Calculations on the reaction Ru(EtCp)(dmpd)* → Ru(CH3C(CH2)CHC(CH2)CH2)(EtCp)* + H* on Ru(10-15) precovered with 1.2 (EtCp) per nm² (1.69 nm² cell, dmpd: 2,4-dimethylpentadienyl) with rev-vdW-DF2 (remark: this method missed its lab check on clean surfaces' barriers) yield an activation barrier from the adsorbed reactant of 0.68 eV and an energy of the transition state relative to the gas-phase reactant of -3.09 eV.
Calculations on the ligand transfer F* + NbCl5 → Cl* + NbFCl4, which hands Cl to a top Zr atom (originally bonded to 5 F and 3 O) on F-terminated m-ZrO2(-111) (18.0 F nm⁻²) (1.33 nm² cell) with rev-vdW-DF2//r2SCAN+rVV10 (remark: r2SCAN+rVV10 missed its lab check on barriers; a higher saddle may lie on the way; other bonds change too; the product has a lower form; the starting site has a lower form; the surface is metastable, as it has a lower form) yield an overall barrier (largest rise from any state to a later one, desorption included) of 1.52 eV.